Ca3AsClBr2 in P4/mmm | optB88-vdW | volume 28.8 Å³ per atom
rhombohedral Co3MoSi4 in R3 | GFN1-xTB (tight binding) | volume 13.0 Å³ per atom
cubic Sc3MgO in Pm-3m | SevenNet-0 (machine-learned potential) (remark: without LO-TO splitting) | top zone-centre optical mode 399 1/cm
trigonal ZrHf4S6Se4 in P3m1, at p = 2 GPa | rev-vdW-DF2 | average electron effective mass 0.49 m₀
monoclinic Rb2Tl2TeSe in C2/c, with the lattice vectors of Cs2Rb2TeSe | r2SCANh | theoretical min. direct gap 1.760 eV
ZnGa2S2TeSe in P1, -0.8% uniaxial strain along [001] | HSE06 | theoretical band-gap energy 2.50 eV
hexagonal NiCo3 in P-6m2, at p = 8 GPa | mTASK | net magnetic moment μ 1.56 Bohr magnetons per atom
orthorhombic UO2Br in Cmcm, uniaxial strain ∥ [100]: +2.4% | B3PW91 | net magnetic moment μ 0.25 Bohr magnetons per atom
CaV7O12 in Im-3 | SevenNet-0 (machine-learned potential) (remark: without LO-TO splitting) | top zone-centre optical mode 597 1/cm
tetragonal Ag2LuO4 in I41/a | N12 (remark: doubtful: the cells may be in different spin or electronic states, so their differences needn't come from the stated change) | D(E) averaged from about 0.4 eV below to about 0.4 eV above EF 0.535 states/eV per atom
ZrSeTe in I212121, +0.5% uniaxial strain along [010] | PET-OMat-S (machine-learned potential) | volume 38.0 Å³ per atom
hexagonal GaMo2C in P-6m2 | LAK (remark: doubtful: the average over energy may be far from the value at the Fermi level itself, and can even change the other way) | D(E) averaged from about 0.2 eV below to about 0.2 eV above EF 0.550 states/eV per atom